According to r²SCAN+D4, ordered Bi2Te1.5S1.5 (space group R3m) has a bulk modulus B0 of 30 GPa.